Calculated properties

r2SCAN+rVV10 run on borophosphosilicate glass with three B and two P to 14 Si (modelled as Si28B6P4O75), one Xe atom, at one cell's bottleneck, in a ring of 5 Si, 2 B and 7 O atoms, centred 2.01 Å from the nearest atom of the undisturbed glass, closest contact Xe to O 2.71 Å, at the transition state (remark: the glass is a bond-switching model; bonds of the glass change; counted from a lower form of the glass) finished: Bader charge of Xe = 0.07 e, largest displacement of an atom of the glass = 2.28 Å, strain energy of the glass = 1.47 eV
optB88-vdW//r2SCAN+rVV10 run on amorphous MoO3 with 4.1 OH per nm² (a model of molybdenum's native oxide), reaction O-[C6H11]* + MoCl5 → O-MoCl4* + [C6H11]Cl at a full inhibitor layer of 3-hexyne (bound by hexyne + H* → C6H11*; 2.7 per nm²), less one molecule per cell,, 1.46 nm² cell (remark: not checked against measurements; from a constrained structure, not a true saddle; one patch of a glass that a learned potential made) finished: transition-state energy (relative to the separated reactants) = 0.93 eV, activation barrier (from the adsorbed state) = 1.98 eV
r2SCAN meta-GGA run on LiIr (P-6m2) (remark: not checked against measurements) finished: share of the projected density of states at the Fermi level (Li s orbitals) = 3 %, share of the projected density of states at the Fermi level (Li p orbitals) = 1 %, share of the projected density of states at the Fermi level (Ir s orbitals) = 2 %, share of the projected density of states at the Fermi level (Ir p orbitals) = 3 %, share of the projected density of states at the Fermi level (Ir d orbitals) = 90 %
LAK on r2SCAN geometries run on amorphous InGaZnO4 of low density (5.24 g/cm³), O atom (bonded to 1 In, 1 Ga and 1 Zn; 3.68 Å from the defect) at interstitial H (charge -1; as a hydroxyl; nearest metals Zn at 2.5 Å, In at 2.7 Å, Zn at 2.7 Å, Ga at 3.0 Å and Zn at 3.2 Å) (remark: such values missed their lab check; a learned potential made the glass; metals trap two of the electrons, and in HSE06 such forms are almost never as stable as charge +1; includes a lasting rearrangement of the glass) finished: quadrupole coupling C_Q of ¹⁷O = 4.51 MHz
ωB97M-V/SMD//B3LYP-D4 run on the aqueous cleavage of the Al-O bond of Al(OH)2(H2O)-OAl(OH)2(H2O) (a cluster model of Al2O3) by HCl, 3 further explicit waters, etchant at 1 mol/L, its parts already together, a path on which the metal first binds the new group (remark: this method missed its lab check; the metal has fewer neighbors than in many solids, so may react far more easily than its film; the metal may hold too few waters; ωB97M-V's barriers on metals are below measured ones; forms with a further bridge, which can be much lower, were left out) finished: Gibbs energy barrier at 25 °C (largest rise from the reactants or any minimum reached first) = 62.0 kJ/mol, log10 of the Eyring rate per bond in s⁻¹ (25 °C, 1 mol/L of preassociated etchant) = 1.9
DD-PBE0 run on one added water molecule (whole or as two hydroxyls) in amorphous In-Ga oxide (In:Ga = 1:2), sites beside voids, averaged (remark: a learned potential made the glass; not checked against measurements, and a related check on crystals missed) finished: energy as two hydroxyls less that as the whole molecule = -0.79 eV
r2SCAN+rVV10 run on polar orthorhombic (Pca21) ZrO2 with La on 6.25% of the cation sites, Ga on 6.25% of the cation sites and compensating vacancies on 3.12% of the O sites, stress-free, one quasi-random Zr28La2Ga2O62 cell, single domain, axis 1 the long one and 3 along the polarization as counted from fluorite (remark: not checked against measurements; the polar phase is strongly distorted) finished: elastic constant C44 = 50 GPa, elastic constant C55 = 43 GPa, elastic constant C66 = 63 GPa
scalar-relativistic PBE0 run on isolated neutral Al–Rb atom pair, unrestricted formalism, lowest electronic state obtained (remark: unlike r2SCAN's) finished: net number of unpaired spins (0.25 Å apart) = 0.00, net number of unpaired spins (0.7 Å apart) = 2, net number of unpaired spins (0.8 Å apart) = 2
r2SCAN + harmonic transition-state theory run on a regular Zn-O bond near the interface of amorphous SiO2 on amorphous InGaZnO4, 0.6 Å into the amorphous SiO2 from interface 1, total charge 0, reaction: Zn-O + HF → Zn-F + H-O (remark: one path at one site in one model; only H's modes are counted, with one too many at the saddle; no tunnelling; not checked against measurements) finished: kinetic isotope effect on the forward rate, hydrogen over deuterium (at 125 °C) = 1.3, kinetic isotope effect on the forward rate, hydrogen over deuterium (at 400 °C) = 1.2
LAK on r2SCAN geometries run on a-In-Zn-O (cation ratio In:Zn = 2:1), O atom (bonded to 2 In and 2 Zn; 3.69 Å from the defect) at an O vacancy (charge +2; the missing O was bonded to 3 In and 1 Zn; nearest metals Zn at 1.9 Å, In at 2.1 Å, In at 2.4 Å, In at 2.9 Å and In at 3.3 Å) (remark: such values missed their lab check; a learned potential made the glass; includes a lasting rearrangement of the glass) finished: quadrupole coupling C_Q of ¹⁷O = 1.66 MHz
rev-vdW-DF2//r2SCAN+rVV10 run on AlCl3 on hydroxylated rutile SnO2(110) (4.7 terminal OH, 4.7 bridging OH per nm²), associative (non-dissociative) adsorption at 0.78 nm⁻² (remark: not checked against measurements; depends on the slab's thickness; counts from the monomer, though the vapour can be largely dimers; a bond of the surface opens) finished: adsorption energy (negative if bound) = -1.93 eV
RPBE on rescaled r2SCAN geometries run on TaP (I41md), free-standing [100] NW (diameter 0.6 nm), 6-atom Ta3P3 repeat unit finished: density of states at the Fermi level = 0.682 states/(eV atom)